Calculated properties

optB88-vdW//rev-vdW-DF2 gives CH<sub>3</sub>CC(ads) → CH<sub>2</sub>CC(ads) + H(ads) on the W(110) surface (remark: not checked against measurements) a ΔE<sub>rxn</sub> (species adsorbed separately) of 0.18 eV.